Simulation summary

According to HSE06 + spin-orbit coupling, AlAs/Al₀.₆₂₅Ga₀.₃₇₅As₀.₆₂₅Sb₀.₃₇₅, strained to GaAs₀.₈₇₅Sb₀.₁₂₅ (001) has a CBO (Al₀.₆₂₅Ga₀.₃₇₅As₀.₆₂₅Sb₀.₃₇₅ relative to AlAs) of 0.226 eV, a VBO (AlAs relative to Al₀.₆₂₅Ga₀.₃₇₅As₀.₆₂₅Sb₀.₃₇₅) of -0.751 eV, a calculated band gap of AlAs of 1.93 eV and a calculated band gap of Al₀.₆₂₅Ga₀.₃₇₅As₀.₆₂₅Sb₀.₃₇₅ of 1.40 eV. According to a dielectric-dependent hybrid + spin-orbit coupling, β-Ga2O3/β-AlIn0.5Ga0.5O3 on β-In0.25Ga1.75O3(−201) has a CBO (β-AlIn₀.₅Ga₀.₅O₃ relative to β-Ga₂O₃) of 0.440 eV, a calculated band gap of β-Ga₂O₃ of 4.80 eV and a calculated band gap of β-AlIn₀.₅Ga₀.₅O₃ of 5.12 eV. According to HSE06 + spin-orbit coupling, Al0.6875Ga0.3125As/Al0.625Ga0.375As0.6875P0.3125 on AlP(001) has a CBO (Al₀.₆₂₅Ga₀.₃₇₅As₀.₆₈₇₅P₀.₃₁₂₅ relative to Al₀.₆₈₇₅Ga₀.₃₁₂₅As) of -0.0222 eV, a VBO (Al₀.₆₈₇₅Ga₀.₃₁₂₅As relative to Al₀.₆₂₅Ga₀.₃₇₅As₀.₆₈₇₅P₀.₃₁₂₅) of 0.150 eV, a calculated band gap of Al₀.₆₈₇₅Ga₀.₃₁₂₅As of 1.65 eV and a calculated band gap of Al₀.₆₂₅Ga₀.₃₇₅As₀.₆₈₇₅P₀.₃₁₂₅ of 1.77 eV. According to a dielectric-dependent hybrid + spin-orbit coupling, PbTiO₃/LaGaO₃, strained to K₀.₅Ag₀.₅Ta₀.₇₅Sb₀.₂₅O₃ (001) (remark: this method failed a lab check: barrier for electrons) has a CBO (LaGaO₃ relative to PbTiO₃) of 2.02 eV. At the HSE06 + spin-orbit coupling level, In0.1875Ga0.8125As/Al0.5625Ga0.4375As0.375P0.625 on GaAs(001) shows a CBO (Al₀.₅₆₂₅Ga₀.₄₃₇₅As₀.₃₇₅P₀.₆₂₅ relative to In₀.₁₈₇₅Ga₀.₈₁₂₅As) of 0.235 eV, a VBO (In₀.₁₈₇₅Ga₀.₈₁₂₅As relative to Al₀.₅₆₂₅Ga₀.₄₃₇₅As₀.₃₇₅P₀.₆₂₅) of 0.579 eV, a calculated band gap of In₀.₁₈₇₅Ga₀.₈₁₂₅As of 1.03 eV and a calculated band gap of Al₀.₅₆₂₅Ga₀.₄₃₇₅As₀.₃₇₅P₀.₆₂₅ of 1.85 eV. According to HSE06 + spin-orbit coupling, InP/In0.5Al0.5As on InP(110) has a CBO (In₀.₅Al₀.₅As relative to InP) of 0.220 eV, a VBO (InP relative to In₀.₅Al₀.₅As) of -0.185 eV, a calculated band gap of InP of 1.38 eV and a calculated band gap of In₀.₅Al₀.₅As of 1.42 eV. According to HSE06 + spin-orbit coupling, Ge/ZnS₀.₂₅Se₀.₆₂₅Te₀.₁₂₅, strained to Ge (110) (remark: this method failed a lab check: barrier for electrons) has a CBO (ZnS₀.₂₅Se₀.₆₂₅Te₀.₁₂₅ relative to Ge) of 0.0453 eV. According to a dielectric-dependent hybrid + spin-orbit coupling, β-In0.5Ga1.5O3/β-Ga2O3 on β-Al0.5In0.5GaO3(001) has a CBO (β-Ga₂O₃ relative to β-In₀.₅Ga₁.₅O₃) of 0.196 eV, a calculated band gap of β-In₀.₅Ga₁.₅O₃ of 4.52 eV and a calculated band gap of β-Ga₂O₃ of 4.70 eV. According to HSE06 + spin-orbit coupling, Zn0.3125Cd0.6875Se/Cd0.3125Mg0.6875S0.3125Se0.6875 on Zn0.25Cd0.75Se(001) has a CBO (Cd₀.₃₁₂₅Mg₀.₆₈₇₅S₀.₃₁₂₅Se₀.₆₈₇₅ relative to Zn₀.₃₁₂₅Cd₀.₆₈₇₅Se) of 0.634 eV, a VBO (Zn₀.₃₁₂₅Cd₀.₆₈₇₅Se relative to Cd₀.₃₁₂₅Mg₀.₆₈₇₅S₀.₃₁₂₅Se₀.₆₈₇₅) of 0.612 eV, a calculated band gap of Zn₀.₃₁₂₅Cd₀.₆₈₇₅Se of 1.56 eV and a calculated band gap of Cd₀.₃₁₂₅Mg₀.₆₈₇₅S₀.₃₁₂₅Se₀.₆₈₇₅ of 2.80 eV. At the HSE06 + spin-orbit coupling level, MgS/Mg₀.₉₃₇₅Hg₀.₀₆₂₅S, strained to ZnSe (001) shows a CBO (Mg0.9375Hg0.0625S relative to MgS) of -0.462 eV, a VBO (MgS relative to Mg0.9375Hg0.0625S) of -0.268 eV, a calculated band gap of MgS of 4.54 eV and a calculated band gap of Mg0.9375Hg0.0625S of 3.81 eV. At the HSE06 + spin-orbit coupling level, Zn0.625Cd0.375Te/Hg0.25Zn0.75Te on Zn0.75Cd0.25Te(001) shows a CBO (Hg₀.₂₅Zn₀.₇₅Te relative to Zn₀.₆₂₅Cd₀.₃₇₅Te) of -0.216 eV, a VBO (Zn₀.₆₂₅Cd₀.₃₇₅Te relative to Hg₀.₂₅Zn₀.₇₅Te) of -0.127 eV, a calculated band gap of Zn₀.₆₂₅Cd₀.₃₇₅Te of 1.62 eV and a calculated band gap of Hg₀.₂₅Zn₀.₇₅Te of 1.28 eV. At the HSE06 + spin-orbit coupling level, Ge/Zn₀.₄₃₇₅Cd₀.₁₈₇₅Mg₀.₃₇₅S, strained to Ge (110) (remark: this method failed a lab check: barrier for electrons) shows a CBO (Zn₀.₄₃₇₅Cd₀.₁₈₇₅Mg₀.₃₇₅S relative to Ge) of -0.0245 eV.